Calculated properties

Crystal	Symmetry	Case	Method	Result	observed
α-cesium chloride	Pm-3m	-	PBE0@PBE	calculated energy gap 7.08 eV	band gap = 8.3 eV (CsCl type, mostly low-temperature values)
ZrS2	Pca21	-0.75% uniaxial strain along [100]	PBEsol	calculated smallest direct gap 1.084 eV	-